- NiCr4InSe8 (space group I-4m2), I replacing Se (next to 3 Cr and 1 Ni), 1 in 16: PBEsol+DMFT max. long-lived d moment (PM state) 3.352 Bohr magnetons, largest instantaneous d-shell moment m_inst 3.563 Bohr magnetons
- CoPt3Ni3 (space group Imm2), (010) surface, 3.6 Å film: PBEsol+DMFT max. long-lived d moment (PM state) 1.828 Bohr magnetons, largest instantaneous d-shell moment m_inst 1.959 Bohr magnetons
- wolframite-type nickel(II) molybdate, Ga replacing Ni, 1 in 4: PBEsol+DMFT (remark: not the ground state) max. long-lived d moment (PM state) 1.813 Bohr magnetons, largest instantaneous d-shell moment m_inst 1.875 Bohr magnetons
- Sc5Cu5O13 (space group P1), Zn substituting for Cu (site 5 of 5), 1 in 10: PBEsol+DMFT max. long-lived d moment (PM state) 0.802 Bohr magnetons, largest instantaneous d-shell moment m_inst 0.948 Bohr magnetons
- ScTiAl6 (space group P4/mmm), Ga substituting for Al (next to 8 Al, 2 Sc and 2 Ti), 1 in 24: PBEsol+DMFT max. long-lived d moment (PM state) 0.142 Bohr magnetons, largest instantaneous d-shell moment m_inst 1.655 Bohr magnetons
- manganous bromide (space group P63mc): PBEsol+DMFT max. long-lived d moment (PM state) 4.870 Bohr magnetons, largest instantaneous d-shell moment m_inst 4.883 Bohr magnetons
- (0001) Ni3W surface (space group P63/mmc), 4.2 Å film: PBEsol+DMFT max. long-lived d moment (PM state) 0.050 Bohr magnetons, largest instantaneous d-shell moment m_inst 1.054 Bohr magnetons, m*/m_band 1.177
- zinc-blende beryllium selenide (space group F-43m), Fe replacing Be, 1 in 27: PBEsol+DMFT max. long-lived d moment (PM state) 3.808 Bohr magnetons, largest instantaneous d-shell moment m_inst 3.839 Bohr magnetons
- NaMn3O6 (space group C2/m), (010) surface, 4.2 Å film: PBEsol+DMFT max. long-lived d moment (PM state) 3.364 Bohr magnetons, largest instantaneous d-shell moment m_inst 3.541 Bohr magnetons
- Cr2InSe4 (space group I41/amd), Zn substituting for In, 1 in 4: PBEsol+DMFT max. long-lived d moment (PM state) 3.433 Bohr magnetons, largest instantaneous d-shell moment m_inst 3.627 Bohr magnetons
- CsCl-type CoSc: PBEsol+DMFT max. long-lived d moment (PM state) 0.183 Bohr magnetons, largest instantaneous d-shell moment m_inst 1.353 Bohr magnetons
- D019 SnFe3: PBEsol+DMFT max. long-lived d moment (PM state) 1.881 Bohr magnetons, largest instantaneous d-shell moment m_inst 2.379 Bohr magnetons